Computed values

indium antimonate [P21/c, No. 14] | r2SCAN+rVV10 | magnetic moment per atom 0.00 Bohr magnetons per atom